Formula  Case  Functional  Remark  ¹¹⁵In Fermi contact hyperfine coupling [MHz]  ¹¹⁵In HFCC (smallest-magnitude principal component) [MHz]  A_mid(¹¹⁵In) (hyperfine principal value of intermediate magnitude) [MHz]  Principal ¹¹⁵In hyperfine coupling constant of greatest magnitude [MHz]
amorphous InGaZnO4 (cooled at 3 K/ps)  In atom (neighbours O at 2.04, 2.11, 2.18, 2.21 and 2.23 Å; nearest metal Zn at 3.03 Å; 4.99 Å from the defect) at an O vacancy (charge +1; the missing O was bonded to 3 In; nearest metals In at 2.1 Å, In at 2.2 Å, In at 2.3 Å, Zn at 2.9 Å and Ga at 3.4 Å)  LAK on r2SCAN geometries  not checked against measurements; a learned potential made the glass; the isotropic part lacks core polarization; this form is never the stable one in HSE06  218  211  212  230